Simulation summary

At the r2SCAN level, WSe$_{2}$:Nb (N_Nb = 10^20.3 cm⁻³, T$_{growth}$ = 1100 °C, anion share = 0.7) (remark: an upper limit) shows a log10 of the compensating charge per cm³ of 12.